Crystal & Symmetry & System & Functional & Remark & Surface formation energy [J m-2] \\
\hline
V2Cr2GaSe8 & Imm2, orthorhombic & (110) face, 15.1 Å thick film & r²SCAN+rVV10 & doubtful: it includes the strain energy of another functional's geometry & 0.43 \\